Simulation summary

At the r2SCAN+U level, orthorhombic NiLi2O3 in Fddd (element: O) shows an O vacancy formation energy E_vac at the surface of 0.34 eV.